Computed values

Zn₂Rh₂Ba (I4/mmm, No. 139), Va_Ba⁰, 25-atom supercell, referenced to the pure elements
functional: DFT-r2SCAN
E_form: 3.53 eV